{"formula": "As at the Σ5 (310)[001] symmetric tilt grain boundary in bcc Mo", "case": "one solute atom per 0.78 nm²", "xc": "DFT (PBEsol)", "remark": "the same calculation in r2SCAN missed its lab check", "lowest segregation energy, referenced to a substitutional site in bulk Mo (negative values favour segregation) [eV]": -0.88}